* fluorinated monoclinic HfO2(-111), with 18.3 F per nm², N atom (bonded to 2 C and Hf; one of 2 alike) of intact adsorbed HfCp(NMe2)3, coverage 0.76 per nm²: HSE06 ΔSCF on r2SCAN+rVV10 geometries (remark: not checked against measurements; the surface is metastable, as it has a lower form; a bond of the surface opens) core-level shift of N 1s, referenced to N bonded to 2 C and Hf in isolated HfCp(NMe2)3, mean of 3 such atoms 1.38 eV
* Si3N4 on polar Al0.25Ga0.75N surfaces, N atom (bonded to 2 H at 1.03 to 1.04 Å, 1 Si at 1.79 Å and 1 Ga at 1.99 Å; bonded to the added H; 1.2 Å into the amorphous Si3N4 from the interface at the metal face (0001) of Al0.25Ga0.75N) at interstitial H (charge +1; 1.8 Å into the amorphous Si3N4 from the interface at the metal face (0001) of Al0.25Ga0.75N) in a stack: r2SCAN ΔSCF on HSE06 geometries (remark: atoms' shifts narrowly missed their lab check; one small model of the interface; includes a wider rearrangement of the stack; a bond of the stack has broken; not converged with the cell's size) N 1s chemical shift relative to the same atom in the absence of the defect 0.07 eV